| crystal | symmetry | method | result |
|---|---|---|---|
| monoclinic Li₅SbO₅ | C2/m | r2SCAN meta-GGA | elastic stiffness C11 175 GPa; elastic stiffness C12 66.3 GPa; elastic stiffness C13 33.3 GPa; elastic stiffness C22 244 GPa; elastic stiffness C23 46.0 GPa; elastic stiffness C33 228 GPa |
| rhombohedral CaGeF₆ | R3̄ | r2SCAN meta-GGA | elastic stiffness C11 31.8 GPa; elastic stiffness C12 -13.8 GPa; elastic stiffness C13 13.1 GPa; elastic stiffness C33 51.5 GPa; elastic stiffness C44 35.3 GPa; elastic stiffness C14 -17.8 GPa |